Computed values

crystal, space group, system, method, remark, energy of NH3's fragments side by side in r2SCAN [eV]
CsCl-type TiCo, -, (111) surface, DFT-r2SCAN, "on (111), next to Co and Ti", -2.30
lanthanum germanide (La5Ge3), P63/mcm, (0001) surface, DFT-r2SCAN, "on the La side of (0001), next to La", -2.44